TiCr2AlC2 (P63/mmc)
functional: hybrid DFT (HSE06)
remark: doubtful
shear modulus (Hill average): 115.6 GPa
Young's modulus (Hill average): 280.1 GPa
elastic constant C11: 357.7 GPa
elastic constant C12: 102.7 GPa
elastic constant C13: 59.30 GPa
elastic constant C33: 308.9 GPa
expt.: shear modulus = 133 GPa (ceramic), Young's modulus = 315 GPa (ceramic)